Q: What does HSE06 give for an O vacancy near the interface of monoclinic HfO2(001) on amorphous SiO2 (0.6 Å into the amorphous SiO2 from interface 2, at a site bonded to 1 Hf + 1 Si) (remark: one site in one model; shallow levels aren't counted)?
A: The stable charge state with the Fermi level at the VBM of monoclinic HfO2 is 2 e and the most stable charge state with the Fermi level at the conduction-band minimum of monoclinic HfO2 is -1 e.